Simulation summary

1. OH adsorbate on the clean (111) surface of palladium, molecularly adsorbed at 0.95 per nm²: rev-vdW-DF2 min. d(O–Pd), adsorbate O to surface Pd 2.16 Å